Computed values

With r2SCAN meta-GGA, we obtain for TiNbO4 (I-4m2) a density of states within about 0.2 eV of the Fermi level of 0.405 states/eV per atom, a spin polarisation near the Fermi level of 75.72 %, a largest spin moment on one atom of 0.400 μB and an energy relative to the P-421m structure of 24.24 meV/atom.
With WC, we obtain for MgIn (Pm-3m) a density of states within about 0.2 eV of the Fermi level of 0.406 states/eV per atom and a mean Fermi velocity of 14.40 10⁵ m/s.
With DFT (PBEsol), we obtain for LiIr (P-6m2) (+6.75% shear strain between [0001] and [11-20]) a density of states within about 0.2 eV of the Fermi level of 0.637 states/eV per atom, an energy relative to the unstrained cell of 5.017 meV/atom and a shear stress of 1.756 GPa.
With PW91, we obtain for CaSn2AsBi (P3m1) a density of states within about 0.2 eV of the Fermi level of 0.580 states/eV per atom.
With DFT (PBEsol), we obtain for ruthenium monosilicide (RuSi) (P6_3/mmc) a density of states within about 0.2 eV of the Fermi level of 0.544 states/eV per atom and a mean Fermi velocity of 2.382 10⁵ m/s.
With revPBE, we obtain for silicon carbide (SiC) (P6_3/mmc) a density of states within about 0.2 eV of the Fermi level of 0.120 states/eV per atom.
With WC, we obtain for L11 NiCu (R-3m) (remark: doubtful) a density of states within about 0.2 eV of the Fermi level of 0.812 states/eV per atom.
Calculations on Li2TiTa (Pmm2) (on the lattice of Li2ScTa) with DFT (PBE) yield a density of states within about 0.2 eV of the Fermi level of 0.772 states/eV per atom and a mean Fermi velocity of 3.258 10⁵ m/s.